According to r2SCAN, interstitial H in amorphous Ga-Sn-Zn oxide (Ga:Sn:Zn = 1:2:4) (charge -1, as a hydroxyl whose O is bonded to Ga at 1.91 Å, Zn at 1.93 Å, with the next O 1.6 Å from H) (remark: a learned potential made the glass; this method's wavenumbers just missed their lab check) has a harmonic O-H stretch wavenumber of 2971 cm-1, a O-H bond length of 1.001 Å and a Bader charge of H of 0.62 e.